Calculated properties

1. c-BN, V_B-C_N complex, charge 0, spin 1, about C3v symmetry, nucleus: N with 4 B at 1.56 to 1.58 Å, 2.47 Å from the atom with the most spin, mean of 3 alike: HSE06 hybrid DFT a_iso(¹⁴N) 2.89 MHz, axial part b of the ¹⁴N hyperfine interaction (A∥ = a_iso + 2b) 1.11 MHz, C_Q(¹⁴N) 0.23 MHz, electric field gradient asymmetry parameter 0.02, Voronoi spin population of the atom 0.033 electrons, atomic s spin population ρ_s (PAW sphere) 0.002 electrons
2. wurtzite AlN (P63mc, no. 186), Y_Al, charge +1, spin 1/2, about Cs symmetry, nucleus: N with 3 Al at 1.91 to 1.96 Å and 1 Y at 2.21 Å, with the most spin: HSE06 hybrid DFT a_iso(¹⁴N) 25.0 MHz, axial part b of the ¹⁴N hyperfine interaction (A∥ = a_iso + 2b) 32.5 MHz, C_Q(¹⁴N) 4.66 MHz, electric field gradient asymmetry parameter 0.03, Voronoi spin population of the atom 0.679 electrons, atomic s spin population ρ_s (PAW sphere) 0.018 electrons
3. wurtzite GaN (P63mc, no. 186), Cr_Ga, charge -1, spin 2, about C3v symmetry, nucleus: N with 4 Ga at 1.93 to 1.96 Å, 4.95 Å from the atom with the most spin, mean of 6 alike: HSE06 hybrid DFT a_iso(¹⁴N) 0.97 MHz, axial part b of the ¹⁴N hyperfine interaction (A∥ = a_iso + 2b) 0.09 MHz, C_Q(¹⁴N) -0.30 MHz, electric field gradient asymmetry parameter 0.18, Voronoi spin population of the atom 0.005 electrons, atomic s spin population ρ_s (PAW sphere) 0.001 electrons